At the DFT-r2SCAN level, SnDy2S5 in Pbam shows a ΔH_f of -1.68 eV per atom.
According to DFT-r2SCAN, PdLaCa in I4mm has a ΔH_f of -0.48 eV per atom.
According to DFT-r2SCAN, IrBiO4 in C2/c has a ΔH_f of -1.03 eV per atom.
According to r2SCAN+rVV10, SnCa3Te4 in P4/mmm has a ΔH_f of -1.50 eV per atom.